DFT results

Crystal, Symmetry, System, Functional, Remark, Result
Sn₂Cd₂SbP₃, C2, "antimony antisite on the phosphorus site (SbP), Wyckoff position 4c at (0.25, 0.27, 0.74), growth conditions giving the defect its lowest formation energy", r2SCAN+rVV10 with HSE06 band edges, -, E_form (EF at midgap) 0.09 eV
hexagonal dilithium peroxide, -, "nitrogen replacing oxygen (NO), atomic chemical potentials pinned by the products of host decomposition", r2SCAN with HSE06 band edges, -, E_form (EF at midgap) 3.67 eV
ordered Mg₀.₅Cd₀.₅Te, Pmc2₁, lithium replacing magnesium (LiMg), r2SCAN+rVV10 with HSE06 band edges, -, unpaired electron count at charge +1 0.00; unpaired electron count at charge 0 1; unpaired electron count at charge -1 0.00
C26H22Bi2Br6S4, P-1, -, r2SCAN+rVV10, -, electron affinity of the monolayer 3.28 eV; out-of-plane distance between a layer's outermost nuclei 6.44 Å; bulk interlayer spacing 6.72 Å; distance of closest approach between atoms of different layers 2.06 Å
As2Te3, R-3m, -, r2SCAN+rVV10, -, electron affinity of the monolayer 4.29 eV; out-of-plane distance between a layer's outermost nuclei 6.90 Å; lattice strain on going from bulk to free-standing monolayer -0.6 %; bulk interlayer spacing 9.99 Å; distance of closest approach between atoms of different layers 3.90 Å
beta-gallium sesquioxide, -, aluminum–aluminum defect pair (AlGa–AlGa), HSE06, -, Eb (positive if bound) for Al_Ga (q = 0) + Al_Ga (q = 0) ⇌ (Al_Ga-Al_Ga) (q = 0) 0.00 eV
Sr3MgPtO6, R-3c, O vacancy, r2SCAN with HSE06 band edges, further charges may be stable, "E_ZPL (electron capture, initial charge +1) 3.06 eV; reorganisation energy λ for electron capture by a centre of charge +1 0.94 eV; average phonon energy ⟨ħω⟩ for electron trapping at a defect of charge +1 50 meV; lower bound on the Huang–Rhys factor S for electron capture in charge state +1 19.0; classical electron capture barrier ΔEb (initial charge +1) 1.20 eV; photoluminescence peak energy for radiative recombination of a conduction-band electron with the defect in charge state +1 2.12 eV"
AlNbO₄ (aluminum orthoniobate), P2/c, "(011) facet, outermost layer O, subsurface Al, from the bulk band edges", r²SCAN, -, ionization potential 7.2 eV
B2 ZnLa(111), -, "outermost layer Zn, subsurface La and, on the other side, outermost layer La, subsurface Zn", r²SCAN, -, averaged surface energy E_surf 1.01 J/m²; half the trace of the mean surface stress tensor (tensile positive) 0.8 N/m
ZrTe (zirconium monotelluride), P4/nmm, -, r2SCAN+rVV10, -, calculated band gap energy Eg of the free-standing monolayer 0.00 eV
benitoite-type MgKP₃O₉, -, "nitrogen replacing oxygen (NO), Wyckoff site 6k, x = 0.43, y = 0.28, z = 0.25", r2SCAN with HSE06 band edges, further charges may be stable, ε(-1/0) − Ev 2.51 eV; Ec − ε(-1/0) 4.50 eV
CdSnF6, R-3, Nb on Sn's site, r2SCAN with HSE06 band edges, -, unpaired electron count at charge +1 0.00; unpaired electron count at charge 0 1
CsTaP₂O₈(112̄), C2/m, "outermost layer 2 O, subsurface O", r²SCAN, -, energy of occupied surface states above the valence band maximum 1.11 eV; azimuthally averaged tensile surface stress 0.4 N/m
FeCuCa₂O₃Se(001), P4/nmm, "outermost layer half a plane of Cu, subsurface Se", r²SCAN, -, displacement of surface copper atoms away from the middle of the slab -0.76 Å
C₃₀H₂₆Cu₃N₄O₁₀(011̄), P1̄, "outermost layer H (out of CH), subsurface H (out of CH₂), half a plane of H, C, C (out of CH) and 2 H, from the bulk band edges", HSE06, -, ionization potential 5.2 eV
InZn₂SbO₆(112̄0), R3, "outermost layer 2 O, subsurface O, from the bulk band edges", HSE06, -, electron affinity χ 5.4 eV
L21 InAg₂Gd(111), -, "outermost layer half a plane of In, subsurface Ag", r²SCAN, -, vacuum work function 4.4 eV
MnFeO₄B(010), Pnma, "outermost layer MnFeO₄B, subsurface MnFeO₄B, from the bulk band edges", HSE06, -, ionization potential 4.9 eV
Ba3NiSb2O9, P63/mmc, "(0001) surface, ending in half a plane of Ni over BaO3, from the bulk band edges", HSE06, -, electron affinity χ 1.7 eV
ordered Hg₀.₅Cd₀.₅Te, Pmn2₁, lithium replacing cadmium (LiCd), r2SCAN+rVV10 with HSE06 band edges, -, ε(-1/0) − Ev 0.04 eV; Ec − ε(-1/0) 0.68 eV
MgCu₂SiTe₄, I4̄2m, "magnesium antisite on the silicon site (MgSi), under the most favorable growth conditions for the defect", r2SCAN+rVV10 with HSE06 band edges, -, E_form (EF at midgap) 0.93 eV
MgCa₂O₃, P3̄m1, cobalt replacing magnesium (CoMg), r2SCAN with HSE06 band edges, -, unpaired electron count at charge +2 1; unpaired electron count at charge 0 3; unpaired electron count at charge -1 2
Fe₄Bi₂O₉, Pbam, "neutral oxygen vacancy (VO), oxygen-rich environment, lattice site 2d at (x, y, z) = (0, 0.5, 0.5)", r2SCAN+U, -, change in total magnetization 0.0 μ_B
ZrO₂ (zirconium(IV) oxide), Pca2₁, "(010) facet, outermost layer O, subsurface Zr, O and O, from the bulk band edges", HSE06, -, ionization potential 8.4 eV
InAgTeSe(101̄1), R3m, "outermost layer half a plane of Te, subsurface In", r2SCAN+rVV10, -, vacuum work function 4.4 eV
cubic Laves phase Ir₂Gd(111), -, "outermost layer half a plane of Gd, subsurface Ir and, on the other side, outermost layer half a plane of Gd, subsurface 3 Ir", r²SCAN, -, averaged surface energy E_surf 2.08 J/m²; half the trace of the mean surface stress tensor (tensile positive) 2.8 N/m
PtSrGe₃(100), I4mm, "outermost layer PtSrGe3, subsurface PtSrGe3", r²SCAN, -, displacement of surface platinum atoms away from the middle of the slab -0.25 Å; displacement of surface strontium atoms away from the middle of the slab -0.07 Å
Cd₂Cu₂Ba₂S₅, C2/m, cadmium antisite on the barium site (CdBa), r2SCAN with HSE06 band edges, -, ε(0/+1) − Ev 0.19 eV; Ec − ε(0/+1) 2.00 eV; ε(-1/0) − Ev 1.63 eV; Ec − ε(-1/0) 0.56 eV; ε(-2/-1) − Ev 1.83 eV; Ec − ε(-2/-1) 0.37 eV
VCrB3, Cmcm, "(010) surface, ending in Cr over B", r²SCAN, -, local moment on the chromium atoms nearest the surface 2.48 μ_B
Zn₄Cu₂Sr₉O₁₄(100), C2/m, "outermost layer O, subsurface SrO₂, from the bulk band edges", HSE06, -, electron affinity χ 0.9 eV
Ga₃CuAs₂Te₂, P4̄m2, tellurium vacancy (VTe), r2SCAN+rVV10 with HSE06 band edges, further charges may be stable, ε(-2/-1) − Ev 0.20 eV; Ec − ε(-2/-1) 0.73 eV
CaAl2Si2-type BaMg2As2, P-3m1, Se on As's site, r2SCAN+rVV10 with HSE06 band edges, -, ε(0/+1) − Ev 1.64 eV; Ec − ε(0/+1) 0.03 eV